Calculated properties

Formula; Symmetry; Functional; Real dielectric function ε_1(633 nm); Im(ε) at 633 nm
hexagonal TaS₂; P6₃/mmc, hexagonal; r2SCAN+rVV10; 8.4; 2.4
orthorhombic ordered Ta₀.₁₈₇₅Nb₀.₈₁₂₅; Amm2, orthorhombic; r2SCAN; -1.8; 15
tetragonal BaPd₃As; P4/nmm, tetragonal; r2SCAN; 2.5; 19
tetragonal Y₂Ge₃; P4/mbm, tetragonal; r2SCAN; -8.1; 25